Simulation summary

Calculations on La5Fe2B6 (space group #166) with DFT (r2SCAN) yield a B 2p orbital occupancy per atom of 2.4 and a centre of gravity of the occupied B 2p states with respect to the Fermi energy of -4.33 eV.
Calculations on TaP4S4Cl5 (space group #2) with r2SCAN+rVV10 yield a Ta 5d orbital occupancy per atom of 3.3, a P 3p orbital occupancy per atom of 3.1, a S 3p orbital occupancy per atom of 4.3, a Cl 3p orbital occupancy per atom of 5.3 and a centre of gravity of the occupied Cl 3p states with respect to the top of the valence band of -3.07 eV.
With r2SCAN+rVV10, we obtain for NaAg4Br6 (space group #38) an Ag 4d orbital occupancy per atom of 9.8, a centre of gravity of the occupied Ag 4d states with respect to the Fermi energy of -2.83 eV, a Br 4p orbital occupancy per atom of 5.5 and a centre of gravity of the occupied Br 4p states with respect to the Fermi energy of -2.66 eV.
With r2SCAN+rVV10, we obtain for La4GaSbO (space group Cmcm) a Ga 4p orbital occupancy per atom of 2.2, a centre of gravity of the occupied Ga 4p states with respect to the Fermi energy of -1.08 eV, a Sb 5s orbital occupancy per atom of 1.5, a centre of gravity of the occupied Sb 5s states with respect to the Fermi energy of -9.33 eV, a Sb 5p orbital occupancy per atom of 3.7 and a centre of gravity of the occupied Sb 5p states with respect to the Fermi energy of -2.58 eV.
With r2SCAN+rVV10, we obtain for Ag2HgSnI6 (space group #1) an Ag 4d orbital occupancy per atom of 9.9, a centre of gravity of the occupied Ag 4d states with respect to the top of the valence band of -3.01 eV, a Hg 5d orbital occupancy per atom of 10, a centre of gravity of the occupied Hg 5d states with respect to the top of the valence band of -6.91 eV, a Sn 5s orbital occupancy per atom of 2.0 and a centre of gravity of the occupied Sn 5s states with respect to the top of the valence band of -5.35 eV.
Calculations on Ca3Au8Sn (space group #160) with DFT (r2SCAN) yield an Au 5d orbital occupancy per atom of 9.8, a centre of gravity of the occupied Au 5d states with respect to the Fermi energy of -4.77 eV, a Sn 5s orbital occupancy per atom of 1.8, a centre of gravity of the occupied Sn 5s states with respect to the Fermi energy of -6.85 eV, a Sn 5p orbital occupancy per atom of 3.3 and a centre of gravity of the occupied Sn 5p states with respect to the Fermi energy of -2.51 eV.
Calculations on La2PdAu (space group #26) with DFT (r2SCAN) yield an Au 5d orbital occupancy per atom of 9.5 and a centre of gravity of the occupied Au 5d states with respect to the Fermi energy of -5.19 eV.
With DFT (r2SCAN), we obtain for Ag3TcBr2F6 (space group #12) a F 2p orbital occupancy per atom of 5.6 and a centre of gravity of the occupied F 2p states with respect to the Fermi energy of -4.50 eV.
With DFT (r2SCAN), we obtain for La2Pt3GaSn4 (space group #115) a Sn 5p orbital occupancy per atom of 2.7 and a centre of gravity of the occupied Sn 5p states with respect to the Fermi energy of -3.51 eV.
Calculations on Mn2Co4Zn2C (space group #139) with DFT (r2SCAN) yield a Mn 3d orbital occupancy per atom of 5.8, a centre of gravity of the occupied Mn 3d states with respect to the Fermi energy of -2.63 eV, a Co 3d orbital occupancy per atom of 7.8, a centre of gravity of the occupied Co 3d states with respect to the Fermi energy of -2.35 eV, a Zn 3d orbital occupancy per atom of 9.9 and a centre of gravity of the occupied Zn 3d states with respect to the Fermi energy of -7.44 eV.
Calculations on PdTe2O5 (space group #15) with r2SCAN+rVV10 yield a Pd 4d orbital occupancy per atom of 8.6, a centre of gravity of the occupied Pd 4d states with respect to the top of the valence band of -1.56 eV, a Te 5s orbital occupancy per atom of 1.4, a centre of gravity of the occupied Te 5s states with respect to the top of the valence band of -9.02 eV, a Te 5p orbital occupancy per atom of 1.9 and a centre of gravity of the occupied Te 5p states with respect to the top of the valence band of -5.30 eV.
With r2SCAN+rVV10, we obtain for Y6Ge2SiTe3 (space group #12) an Y 4d orbital occupancy per atom of 2.0, a centre of gravity of the occupied Y 4d states with respect to the Fermi energy of -2.37 eV, a Ge 4s orbital occupancy per atom of 1.4, a centre of gravity of the occupied Ge 4s states with respect to the Fermi energy of -7.79 eV, a Ge 4p orbital occupancy per atom of 3.3 and a centre of gravity of the occupied Ge 4p states with respect to the Fermi energy of -1.32 eV.
With DFT (r2SCAN), we obtain for Y2Ni3ZnGa4 (space group #115) a Ga 4s orbital occupancy per atom of 1.2, a centre of gravity of the occupied Ga 4s states with respect to the Fermi energy of -6.75 eV, a Ga 4p orbital occupancy per atom of 2.5 and a centre of gravity of the occupied Ga 4p states with respect to the Fermi energy of -2.86 eV.
Calculations on Ba3SrP2N6 (space group #164) with DFT (r2SCAN) yield a Ba 5p orbital occupancy per atom of 5.9, a centre of gravity of the occupied Ba 5p states with respect to the top of the valence band of -12.83 eV, a P 3p orbital occupancy per atom of 1.6, a centre of gravity of the occupied P 3p states with respect to the top of the valence band of -4.70 eV, a N 2p orbital occupancy per atom of 4.5 and a centre of gravity of the occupied N 2p states with respect to the top of the valence band of -2.58 eV.
With DFT (r2SCAN), we obtain for MnCu14Al (space group #38) a Mn 3d orbital occupancy per atom of 5.6, a centre of gravity of the occupied Mn 3d states with respect to the Fermi energy of -3.22 eV, a Cu 3d orbital occupancy per atom of 9.8, a centre of gravity of the occupied Cu 3d states with respect to the Fermi energy of -3.11 eV, an Al 3p orbital occupancy per atom of 2.9 and a centre of gravity of the occupied Al 3p states with respect to the Fermi energy of -4.05 eV.
With DFT (r2SCAN), we obtain for Ti4AuC2S (space group #187) a S 3p orbital occupancy per atom of 4.6 and a centre of gravity of the occupied S 3p states with respect to the Fermi energy of -5.13 eV.